crystal & symmetry & functional & result \\
\hline
In₂Sb₂Te₅ & P3̄m1 & vdW-DF-cx & calculated density 6.65 g/cm3; energy relative to competing phases 42 meV/atom; density of states at the Fermi energy 0.52 per eV per atom \\
GaSnO3 & P-31m & PBEsol & calculated density 5.33 g/cm3 \\